First-principles data

molybdenum dioxide (space group P42/mnm), on the lattice of VO2 by DFT-PBE => density of states within about 0.2 eV of the Fermi level 0.477 states/eV per atom